Calculated properties

Formula & Space group & System & Functional & Average Bader charge of 4 Ge atoms 2.4 Å from the defect center [e] & Average Bader charge of 11 Ge atoms 4.0 Å from the defect center [e] \\
\hline
diamond-cubic Ge & Fd$\bar{3}$m & substitutional iridium, at the experimental lattice parameters, charge state +1 & r2SCAN meta-GGA & 0.17 & 0.00 \\